{"compound": "orthorhombic NiRhAl3", "space_group": "Cmcm", "method": "DFT-PBEsol", "K0 [GPa]": 163}
{"compound": "tetragonal W4Nb3", "space_group": "I4/mmm", "method": "DFT-PBEsol", "K0 [GPa]": 260}
{"compound": "rhombohedral Ge3C", "space_group": "R3m", "method": "GFN1-xTB (tight binding)", "K0 [GPa]": 93}
{"compound": "orthorhombic Na2HgCl4", "space_group": "Cmmm", "method": "DFT-PBEsol", "K0 [GPa]": 17}
{"compound": "rhombohedral InAl4As4Sb", "space_group": "R3m", "method": "DFT (LDA)", "K0 [GPa]": 66}
{"compound": "tetragonal YAg2Zn2", "space_group": "I4/mmm", "method": "DFT-r2SCAN", "K0 [GPa]": 86}
{"compound": "Bi2Sb2S3Te3", "space_group": "R-3m", "method": "PET-MAD-S 1.6+D3(BJ) (machine-learned potential)", "K0 [GPa]": 35}
{"compound": "HfTi2Fe", "space_group": "Immm", "method": "DFT-PBEsol", "K0 [GPa]": 142}
{"compound": "tetragonal CsCuC2", "space_group": "P4/mmm", "method": "rev-vdW-DF2", "K0 [GPa]": 29}
{"compound": "hexagonal BaIn2", "space_group": "P6_3/mmc", "method": "DFT-PBEsol", "K0 [GPa]": 36}
{"compound": "orthorhombic Sc4AgAl3", "space_group": "Pmmm", "method": "PET-OMAD-S (machine-learned potential)", "K0 [GPa]": 76}
{"compound": "monoclinic NaLi3Be2Te4", "space_group": "Cm", "method": "DFT-PBEsol", "K0 [GPa]": 28}